Crystal, Symmetry, Theory, Bulk modulus B [GPa]
YCuSn, "P3m1, No. 156", r2SCAN, 81
CeNi₄B, "P6/mmm, No. 191", PBE, 158
CsInTe2, I4/mcm, r2SCAN, 16
Gd2Ni2Pb, Cmmm, r2SCAN, 78